Computed values

H2O adsorbed on (321)-oriented molybdenum after prior adsorption of 2.4 C₅H₅ groups per nm², 1.67 nm² cell; r2SCAN+rVV10//rev-vdW-DF2 (remark: the same calculation in rev-vdW-DF2 missed its lab check on clean surfaces; the layer has a lower arrangement that the search missed; the clean surface's cell may differ in width); change in adsorption energy from the clean surface (positive if weaker) 0.26 eV
RhCl(PF3)2 on NH/Rh(211) at a precoverage of 7.9 NH/nm², 1.78 nm² cell; optB88-vdW//rev-vdW-DF2 (remark: the same calculation in rev-vdW-DF2 missed its lab check on clean surfaces; an adsorbed state may be short-lived; it may split as it lands; a bond is so stretched that an adsorbate may be little more than its pieces); change in adsorption energy from the clean surface (positive if weaker) 1.56 eV
Ru(CH2CHCHCH2)(PhEt) adsorbed on Ru(0001) precovered with 7.5 CO per nm², 1.59 nm² cell, PhEt: ethylbenzene; RPBE//rev-vdW-DF2 (remark: the same calculation in rev-vdW-DF2 missed its lab check on clean surfaces; an adsorbate's ring lies on the surface, and has nearly left its metal; an adsorbed state may be short-lived; a bond is so stretched that an adsorbate may be little more than its pieces); change in adsorption energy from the clean surface (positive if weaker) 3.80 eV
CHOH on the Ir(111) surface at a hexafluoroacetylacetonate precoverage of 1.9 nm⁻², 1.61 nm² cell, hfac: hexafluoroacetylacetonate; rev-vdW-DF2 (remark: this method missed its lab check on clean surfaces; the clean surface's cell may differ in width); change in adsorption energy from the clean surface (positive if weaker) -0.06 eV